Computed values

We ran r2SCAN+rVV10 on the reaction O-H* + [Cu(iPr-amd)]2 → O-Cu2(iPr-amd)* + HiPr-amd (first ligand exchange; iPr-amd = N,N'-diisopropylacetamidinato) on (101) face of α-cristobalite (SiO2) bearing 4.9 single silanols (≡Si–OH) per square nanometre (cell area 1.63 nm²) and found that its vacuum-aligned highest occupied eigenvalue of the initial slab is -8.31 eV, its position of the initial slab's lowest empty electronic state relative to E_vac is -1.60 eV and its surface-normal dipole of the simulation cell at the TS minus that of the surface before reaction (positive outwards) is 1.10 e Å.